Compound, Symmetry, System, Functional, Remark, Result
MgNd2CoCd, #123, -, HSE06, -, density of states within about 0.4 eV of the Fermi energy 0.576 states/eV per atom; spin polarization P close to the Fermi level 14.75 %; maximum atom-resolved spin moment 2.981 μ_B
MoPt2, #139, -, optB88-vdW, -, density of states within about 0.4 eV of the Fermi energy 0.757 states/eV per atom
Y2CuAgO4, #187, periodic 1/1 multilayer, PBEsol, -, calculated energy gap 2.26 eV
CaLaSe2, #123, -, vdW-DF-cx, doubtful: it includes the strain energy of another functional's geometry, formation energy from the elements -2.10 eV atom⁻¹